DFT results

| Compound | Space group | Case | Theory | Remark | Spin polarisation near the Fermi level [%] |
|---|---|---|---|---|---|
| Fe2Co2PtNi | P4/mmm | (110) surface, 4.1 Å film | PBEsol | doubtful | -51.47 |